Simulation summary

Crystal  Symmetry  Case  Theory  Remark  Result
OsAl  Pm3̄m  vacancy-mediated Ag diffusion, Al sublattice, paired with V_Al, rich limits at the elemental references or the onset of spontaneous vacancy formation, other compounds not considered  RPBE on r²SCAN geometries  the same calculation in r2SCAN missed its lab check; an upper bound; diffusion in real samples may be far faster  Q with thermal equilibrium vacancies (Os-rich limit) 4.36 eV; Q with thermal equilibrium vacancies (Al-rich limit) 5.09 eV
W2C  P-31m  Ca migration by the vacancy mechanism, on W's site, paired with a vacancy of W, rich limits set by the pure elements or spontaneous vacancies, ignoring other compounds  PBEsol on r²SCAN geometries  the same calculation in r2SCAN missed its lab check; diffusion in real samples may be far faster  Q with thermal equilibrium vacancies (W-rich limit) 4.99 eV; Q with thermal equilibrium vacancies (C-rich limit) 4.89 eV